Within r²SCAN, monoclinic NaGa(PO4)F [C2/c, #15] (element: Na) is found to have a binding energy of the loosest Na atom of 5.50 eV, a voltage for the loosest Na atom of 5.50 V, a volume that the loosest Na atom takes up of -0.7 Å³, a change of the cell's net moment with one Na atom removed of 1 μB and a voltage at which the first Na leaves of 5.50 V. Within r²SCAN, parakeldyshite (Na2ZrSi2O7) (element: Na) is found to have a binding energy of the loosest Na atom of 4.75 eV, a voltage for the loosest Na atom of 4.75 V, a volume that the loosest Na atom takes up of -3.4 Å³, a change of the cell's net moment with one Na atom removed of 1 μB and a voltage at which the first Na leaves of 4.75 V.